{"formula": "Ga6P5As", "sg": "C222", "xc": "GFN1-xTB (tight binding)", "volume [Å³ per atom]": 22.7}
{"formula": "orthorhombic Al2In3As2Sb3", "sg": "Imm2", "xc": "PET-OMat-S (machine-learned potential)", "formation energy [eV per atom]": -0.17}
{"formula": "tetragonal NbLaCa2O6", "sg": "P4/mmm", "xc": "MACE-MPA-0 (machine-learned potential)", "formation energy [eV per atom]": -2.69}
{"formula": "orthorhombic PdCo3", "sg": "Imm2", "case": "-3% [100] uniaxial strain, lateral dimensions fixed", "xc": "GGA-PBEsol", "net magnetic moment [μB per atom]": 1.35}
{"formula": "Hf4Ti3N7", "sg": "R-3m", "xc": "r²SCAN", "volume [Å³ per atom]": 10.7}
{"formula": "monoclinic Ti2ZrHfO8", "sg": "C2/m", "xc": "r²SCAN", "lattice constant a [Å]": 11.62, "lattice constant b [Å]": 3.431, "lattice constant c [Å]": 6.329, "density [g/cm³]": 6.637, "mean distance to the nearest neighbour [Å]": 2.009, "β of the conventional cell [°]": 101.8}
{"formula": "Na2SnMoO6", "sg": "R-3", "xc": "GGA-PBEsol", "bulk modulus [GPa]": 139}
{"formula": "tetragonal ZnMgO2", "sg": "P-4m2", "xc": "GGA-PBEsol", "volume [Å³ per atom]": 11.8}
{"formula": "rhombohedral BiSbS3", "sg": "R3m", "xc": "r²SCAN+D3(BJ)", "volume [Å³ per atom]": 25.1}
{"formula": "GeSnO4", "sg": "Cmmm", "xc": "SevenNet-l3i5 (machine-learned potential)", "volume [Å³ per atom]": 11.2}
{"formula": "tetragonal NiPtFeMn", "sg": "P4mm", "xc": "GGA-PBEsol", "remark": "without LO-TO splitting", "highest zone-center phonon frequency [cm⁻¹]": 266}
{"formula": "orthorhombic AlGaNP", "sg": "Pmm2", "case": "under biaxial strain of +1% in the (001) plane", "xc": "SevenNet-l3i5 (machine-learned potential)", "energy relative to the unstrained cell [meV/atom]": 0.856, "mean in-plane stress, positive in tension [GPa]": 0.896}
{"formula": "tetragonal AlGaLa2O6", "sg": "P4/mcc", "xc": "PBE+D3(BJ)", "mean electron effective mass [electron masses]": 0.61}
{"formula": "hexagonal Co6ScP4", "sg": "P-6m2", "xc": "GGA-PBE", "net magnetic moment [μB per atom]": 0.00}
{"formula": "zinc-blende GaSb", "sg": "F-43m", "xc": "GGA-PBEsol", "volume [Å³ per atom]": 28.5}
{"formula": "trigonal HfSSe", "sg": "P3m1", "case": "ordering with P3m1 symmetry, 50% of pairs unlike", "xc": "PBE+D3(BJ)", "lattice constant a [Å]": 3.657, "lattice constant c [Å]": 23.70, "density [g/cm³]": 7.007, "mean distance to the nearest neighbour [Å]": 2.579}
{"formula": "tetragonal Li3AgH8N4", "sg": "I-4", "case": "under biaxial strain of -1.5% in the (001) plane", "xc": "AM05", "mean electron effective mass [electron masses]": 0.51}
{"formula": "CdZnTe2", "sg": "P-4m2", "case": "-2.4% biaxial strain in the (110) plane", "xc": "PBE+D3(BJ)", "hole mass (harmonic mean over directions) [m_e]": 0.167, "energy relative to the unstrained cell [meV/atom]": 5.812, "mean in-plane stress, positive in tension [GPa]": -1.245}
{"formula": "monoclinic Ga3InN4", "sg": "Pm", "xc": "PBE+D3", "mean electron effective mass [electron masses]": 0.11}
{"formula": "monoclinic AlB3N4", "sg": "C2/m", "case": "under biaxial strain of +1% in the (001) plane", "xc": "rVV10", "lattice constant a [Å]": 9.226, "lattice constant b [Å]": 5.323, "lattice constant c [Å]": 6.759, "density [g/cm³]": 2.511, "mean distance to the nearest neighbour [Å]": 1.509, "shortest distance from N to its first shell of neighbours [Å]": 1.452}
{"formula": "rhombohedral PtRh", "sg": "R-3m", "case": "under biaxial strain of -0.8% in the (0001) plane", "xc": "GGA-PBEsol", "lowest optical phonon at the zone centre (negative if imaginary) [cm⁻¹]": 125.1}
{"formula": "rhombohedral GaIn3O6", "sg": "R3", "xc": "PBE+D3", "mean electron effective mass [electron masses]": 0.17}
{"formula": "Ga2SeS", "sg": "P-6m2", "xc": "HSE06@PBE", "calculated band gap [eV]": 1.77}
{"formula": "monoclinic Sn5Ge3", "sg": "Cm", "case": "uniaxial strain ∥ [010]: +2%", "xc": "r²SCAN", "longest distance from Sn to its first shell of neighbours [Å]": 2.841, "mean transverse strain [%]": -0.450}